DFT results

r²SCAN+rVV10 gives acetylacetone (enol) adsorbed on Si(100)-(2×1), with one NH2 and one H on each dimer, and every NH2 on the same side of the row (coverage 0.85 per nm², intact) (remark: not checked against measurements; at best metastable, as a reacted form is lower in r2SCAN+rVV10) a ΔE_ads (negative means binding) of -0.54 eV. LAK on r²SCAN geometries gives an O atom (bonded to 2 In and 1 Ga; 3.90 Å from the defect) at an O vacancy (charge 0; the missing O was bonded to 1 Ga and 2 Zn; nearest metals Zn at 1.4 Å, Zn at 1.6 Å, Ga at 1.6 Å, Zn at 3.5 Å and Ga at 3.6 Å) in a-InGaZnO4 (low density, 5.24 g/cc) (remark: such values missed their lab check; a learned potential made the glass) a ¹⁷O QCC (C_Q) of 3.77 MHz. optB88-vdW//rev-vdW-DF2 gives CH3CH2OH(ad) on a Ru(0001) slab preloaded with 1.9 C5H4Et groups per nm² (1.59 nm² cell) (remark: the same calculation in rev-vdW-DF2 missed its lab check on clean surfaces; the clean surface's cell may differ in width; it binds differently on the clean surface) a change in adsorption energy relative to the clean surface (positive = weaker binding) of 0.13 eV. harmonic transition-state theory on r²SCAN+rVV10//rev-vdW-DF2 predicts that the reaction CHCC* → CHC* + C* on Ir(211) (remark: the same calculation in rev-vdW-DF2 missed its lab check on barriers) has a log10 of the forward rate constant in s⁻¹ at 200 °C of 1.8, a log10 of the forward rate constant in s⁻¹ at 300 °C of 3.7, a log10 of the forward rate constant in s⁻¹ at 400 °C of 5.0 and a log10 of the reverse reaction rate per site in s⁻¹ at unit coverages and 300 °C of -3.3. r²SCAN+rVV10 predicts that tetragonal (P42/nmc) Hf0.5Zr0.5O2:Al with Al at a cation-site fraction of 6.25% and compensating V_O at an O-site fraction of 1.56% (clamped to the polar phase's (111) plane at +3% biaxial strain, in its own lowest orientation, one quasi-random Hf15Zr15Al2O63 cell) (remark: the tetragonal cell is distorted, and is tetragonal only on average) has an effective CN of Al of 4.5, an average length of bonds to Al of 1.863 Å, an effective CN of Hf of 5.9, an average length of bonds to Hf of 2.099 Å, an effective CN of Zr of 6.7 and an average length of bonds to Zr of 2.159 Å. scalar-relativistic MP2 predicts that a two-atom system of uncharged La and Ta in free space (lowest electronic state found, spin-unrestricted) (remark: unlike r2SCAN's) has a difference between the numbers of majority- and minority-spin electrons at 1.5 Å of 2, a difference between the numbers of majority- and minority-spin electrons at 1.6 Å of 2, a difference between the numbers of majority- and minority-spin electrons at 1.8 Å of 2, a difference between the numbers of majority- and minority-spin electrons at 2 Å of 0.00 and a difference between the numbers of majority- and minority-spin electrons at 2.2 Å of 0.00. PBEsol ΔSCF on r²SCAN geometries predicts that an O atom (bonded to 4 Hf at 2.06 to 2.38 Å; 4.5 Å into the monoclinic HfO2(010) from the electrode's outer plane) in a stack of m-HfO2(010) with TiN(001) top and bottom electrodes and 7.5 additional O atoms per nm² (remark: atoms' shifts narrowly missed their lab check; one small model of the interface; the shift's zero is unsure by a few tenths of an eV) has a ΔBE(O 1s) vs. the mean in monoclinic HfO2(010) at 3–5.5 Å from the metal of 0.24 eV, an initial-state part of ΔE_B(O 1s) w.r.t. the mean E_B of sites 3–5.5 Å from the metal in monoclinic HfO2(010) of 0.21 eV and a core-hole screening contribution to the O 1s binding-energy shift, referenced to the mean line in monoclinic HfO2(010) between 3 and 5.5 Å from the metal of 0.03 eV. optB88-vdW//rev-vdW-DF2 predicts that the elementary step MoOCl4* → MoOCl3* + Cl* on H-covered Mo(321) with 10.8 preadsorbed H atoms per nm² (1.11 nm² cell) (remark: the same calculation in rev-vdW-DF2 missed its lab check on clean surfaces' barriers; it may split as it lands) has an activation energy from the adsorbed reactant of 0.01 eV.